DFT results

hybrid DFT (HSE06) predicts that polar o-phase Hf0.5Zr0.5O2 (Pca2_1) doped with Mg on 3.12% of cation sites, with 1.56% of the O sites vacant for charge compensation and a further 1.56% vacant uncompensated (stress-free, Zr16Hf15MgO62 SQS supercell, one configuration) (remark: not checked against measurements) has a computed band gap (counting any defect levels) of 2.37 eV. HSE06 on r²SCAN+rVV10 geometries gives Pca2₁ HfO2 with 12.5% Ti on the cation sites (uniform cation-plane-crossing switching path through Pbcm (oxygen crosses), (001) film, ε_biax = 0%, one quasirandom Hf28Ti4O64 cell) a computed band gap (at the transition state) of 4.62 eV. rev-vdW-DF2 with spin-orbit coupling gives a bilayer of WSiGeN4 (N-Si-N-W-N-Ge-N from the bottom) on WSiGeN4 (N-Ge-N-W-N-Si-N from the bottom) in AbBcBbA CbBaBbC stacking (site letters run upward through the stack, cations lowercase and anions uppercase) (remark: not checked against measurements) a computed band gap of 1.62 eV. hybrid DFT (HSE06) predicts that Sc-substituted m-phase Hf0.25Zr0.75O2 (P21/c) with a Sc cation fraction of 12.5% and a compensating O-vacancy fraction of 3.12% (stress-free, Zr21Hf7Sc4O62 SQS supercell, one configuration) (remark: not checked against measurements) has a computed band gap (counting any defect levels) of 5.06 eV. HSE06 on r²SCAN+rVV10 geometries predicts that Hf0.75Zr0.25O2:Gd (Pca2₁, 12.5% cation-site substitution, 3.12% of O sites vacant for charge balance) (zero stress, single Hf21Zr7Gd4O62 SQS, homogeneous polarization switching via Pbcm, O ions crossing the cation planes) (remark: 4f levels left out) has a computed band gap (at the transition state) of 4.74 eV. HSE06 on r²SCAN+rVV10 geometries predicts that single layer SnGeSe2 of SnS type (upper: Ge and Se, lower: Sn and Se) (polar input structure, geometry optimized) (remark: not checked against measurements) has a computed band gap of 1.59 eV. HSE06 on r²SCAN+rVV10 geometries predicts that wurtzite AlN with Mg on 16.7% of the cation sites and Zr on 16.7% of the cation sites ((0001) film at -3% biaxial strain, one quasi-random Al32Mg8Zr8N48 cell, lowest unconstrained path found for polarization reversal in 48 formula units) has a computed band gap (at the transition state) of 3.05 eV. hybrid DFT (HSE06) gives wurtzite ZnS with Mg on 25% of the cation sites (stress-free, one quasi-random Zn36Mg12S48 cell) (remark: this method missed its lab check) a computed band gap (counting any defect levels) of 3.61 eV. DFT (LDA) gives monoclinic (P21/c) Hf0.5Zr0.5O2 with Ba on 3.12% of the cation sites and Ta on 6.25% of the cation sites (stress-free, one quasi-random Zr15Hf14Ta2BaO64 cell) (remark: not checked against measurements) a computed band gap (counting any defect levels) of 3.29 eV. HSE06 on r²SCAN+rVV10 geometries gives a bilayer of MoSiGeN4 (N-Si-N-Mo-N-Ge-N from the bottom) in AbBcBbA CbBaBbC stacking (sites lettered from the bottom, anions in capitals) (remark: not checked against measurements) a computed band gap of 1.37 eV. HSE06 on r²SCAN+rVV10 geometries gives ZrO2:Ga (Pca2₁, 6.25% cation-site substitution, 1.56% of O sites vacant for charge balance) ((001) film, +1% biaxial strain, one Zr30Ga2O63 SQS, lowest-barrier unconstrained switching path found, 32 f.u.) a computed band gap (at the transition state) of 5.14 eV. HSE06 on r²SCAN+rVV10 geometries gives planar-constrained layered-hexagonal ZnO:S (S on 4.17% of anion sites) (fully relaxed Zn48O46S2 supercell) (remark: this method missed its lab check) a computed band gap (counting any defect levels) of 2.34 eV. HSE06 on r²SCAN+rVV10 geometries gives antipolar orthorhombic (Pbca) ZrO2 co-doped with 6.25 cat.% Si and 6.25 cat.% Ce (stress-free, Zr28Si2Ce2O64 SQS supercell, one configuration) (remark: not checked against measurements) a computed band gap (counting any defect levels) of 3.79 eV. DD-PBE0 on r²SCAN+rVV10 geometries gives a (001)-oriented rock-salt MgO/ZnO superlattice (2 cation layers alternating with 2, no applied stress, P4/nmm space group) (remark: not checked against measurements) a computed band gap of 4.59 eV. DFT (LDA) gives a cell of 16 SrO formula units in the NaCl structure with 2 Mg substituting for Sr (single stress-free SQS cell, Cm) (remark: not checked against measurements) a computed band gap of 3.25 eV. DFT (r2SCAN) gives polar orthorhombic HfO2 (space group Pca2_1) with 6.25% of the cations replaced by Sc and 6.25% by P (stress-free, Hf28Sc2P2O64 SQS supercell, one configuration) (remark: not checked against measurements) a computed band gap (counting any defect levels) of 4.77 eV. HSE06 on r²SCAN+rVV10 geometries gives polar orthorhombic (Pca21) HfO2 with Si on 6.25% of the cation sites and Ti on 6.25% of the cation sites (stress-free, one quasi-random Hf28Si2Ti2O64 cell, uniform polarization reversal with the polar and spacer layers swapping roles) (remark: the polar phase is strongly distorted) a computed band gap (at the transition state) of 5.00 eV. HSE06 on r²SCAN+rVV10 geometries gives BaZrO3 perovskite (2 Er_Zr + 1 O vacancy per 8 f.u.) (zero-stress geometry, most favorable configuration found, SG Pmm2) (remark: not checked against measurements; 4f levels left out) a computed band gap of 4.02 eV. DD-PBE0 on r²SCAN+rVV10 geometries predicts that an anatase TiO2 supercell of 16 formula units with 1 Sc and 1 Sb substituting for Ti (min-energy config. found, stress = 0, SG Pm) (remark: not checked against measurements) has a computed band gap of 3.70 eV. DFT (r2SCAN) predicts that tetragonal (P42/nmc) HfO2 with Gd on 12.5% of the cation sites and compensating vacancies on 3.12% of the O sites (clamped to the polar phase's (111) plane at 0% biaxial strain, in its own lowest orientation, one quasi-random Hf28Gd4O62 cell) (remark: not checked against measurements; the tetragonal cell is distorted, and is tetragonal only on average; 4f levels left out) has a computed band gap (counting any defect levels) of 4.82 eV. HSE06 on r²SCAN+rVV10 geometries predicts that polar orthorhombic (Pca21) HfO2 with Tb on 12.5% of the cation sites and compensating vacancies on 3.12% of the O sites (stress-free, one quasi-random Hf28Tb4O62 cell, uniform polarization reversal with the polar and spacer layers swapping roles) (remark: 4f levels left out) has a computed band gap (at the transition state) of 5.54 eV. HSE06 on r²SCAN+rVV10 geometries gives tetragonal (P42/nmc) ZrO2 with Ba on 3.12% of the cation sites and Nb on 6.25% of the cation sites (stress-free, one quasi-random Zr29Nb2BaO64 cell) (remark: not checked against measurements) a computed band gap (counting any defect levels) of 4.79 eV. DFT (LDA) gives wurtzite AlN with Ca on 16.7% of the cation sites and Ti on 16.7% of the cation sites ((0001) film at -1% biaxial strain, one quasi-random Al32Ca8Ti8N48 cell) (remark: the same calculation in HSE06 missed its lab check) a computed band gap (counting any defect levels) of 1.34 eV. HSE06 on r²SCAN+rVV10 geometries gives a (110) superlattice of perovskite SrTiO3 and SrHfO3 (2 and 2 cation planes in turn, stress-free, space group Pc) (remark: not checked against measurements) a computed band gap of 4.27 eV. HSE06 on r²SCAN+rVV10 geometries predicts that polar orthorhombic (Pca21) Hf0.5Zr0.5O2 with Se on 6.25% of the anion sites (stress-free, one quasi-random Hf16Zr16O60Se4 cell) (remark: not checked against measurements) has a computed band gap (counting any defect levels) of 2.87 eV. DFT (LDA) gives ZrO2:Zn (Pca2₁, 3.12% cation-site substitution, 1.56% of O sites vacant for charge balance) (film constrained in plane to the (111) net of the polar phase, biaxially strained by -2%, own lowest-energy orientation, alloy modeled by one Zr31ZnO63 SQS) (remark: not checked against measurements) a computed band gap (counting any defect levels) of 3.44 eV. r²SCAN+rVV10 gives sphalerite-type AlN with Be and Zr occupying 8.33% and 8.33% of the cation sublattice, respectively (stress-free, Al40Be4Zr4N48 SQS supercell, one configuration) (remark: the same calculation in HSE06 missed its lab check) a computed band gap (counting any defect levels) of 2.93 eV. HSE06 on r²SCAN+rVV10 geometries gives rocksalt-structured AlN with 25% of its cation sites taken by Ca and 25% by Sn (stress-free, Al24Ca12Sn12N48 SQS supercell, one configuration) (remark: this method missed its lab check) a computed band gap (counting any defect levels) of 3.18 eV. optB86b-vdW gives an AbbA BccB Ga2SeTe homobilayer of GaSe-type layers, sequence Te-Ga-Ga-Se / Se-Ga-Ga-Te from the bottom up (site letters run upward through the stack, cations lowercase and anions uppercase) (remark: not checked against measurements) a computed band gap of 1.00 eV. HSE06 on r²SCAN+rVV10 geometries gives the perovskite compound PbTiO3 (biaxially strained (110) film, ε = +2%, space group P1) (remark: not checked against measurements) a computed band gap of 3.24 eV. DFT (LDA) gives strontium-doped zinc blende Zn0.67Mg0.33O, 16.7 at.% on the cation sublattice (stress-free, Zn24Mg16Sr8O48 SQS supercell, one configuration) (remark: the same calculation in HSE06 missed its lab check) a computed band gap (counting any defect levels) of 1.75 eV. hybrid DFT (HSE06) predicts that polar orthorhombic Hf0.5Zr0.5O2 (space group Pca2_1) with 3.12% of the cations replaced by Ba and 3.12% by W (stress-free, Hf15Zr15BaWO64 SQS supercell, one configuration) (remark: not checked against measurements) has a computed band gap (counting any defect levels) of 3.96 eV.